First-principles data

sapphire (aluminum oxide), Hf-Zr pair (HfAl–ZrAl), charge +1, spin 1/2, about C3 symmetry, nucleus: Al with 6 O at 1.81 to 2.01 Å, 3.65 Å from the atom with the most spin, mean of 3 alike / r2SCAN on HSE06 geometries / ²⁷Al nuclear quadrupole coupling constant (NQCC): 2.49 MHz / ∫(ρ↑ − ρ↓) dV over the atom's Voronoi cell: 0.001 electrons
wurtzite aluminum nitride [#186], Ru substituting for Al (RuAl), charge 0, spin 1/2, about C1 symmetry, nucleus: Al with 4 N at 1.86 to 1.89 Å, 3.21 Å from the atom with the most spin / DD-PBE0 on HSE06 geometries / ²⁷Al nuclear quadrupole coupling constant (NQCC): -2.11 MHz / ∫(ρ↑ − ρ↓) dV over the atom's Voronoi cell: 0.015 electrons